gas-phase dissociative electron attachment e⁻ + Rh(MeCp)(C2H4) → Rh(C2H4) + MeCp⁻; ωB97M-V//ωB97X-D3(BJ) (remark: not checked against measurements); thermochemical threshold at 0 K 1.53 eV
ZnInGaO4 (R3m), Rh on Ga's site; r2SCAN with HSE06 band edges (remark: less sure for a partly filled d or f shell; the host's gap may be too narrow); trap level Et − Ev (+2/+1) 0.71 eV; trap depth Ec − Et (+2/+1) 2.32 eV; trap level Et − Ev (+1/0) 1.46 eV; trap depth Ec − Et (+1/0) 1.57 eV; trap level Et − Ev (0/-1) 2.88 eV; trap depth Ec − Et (0/-1) 0.15 eV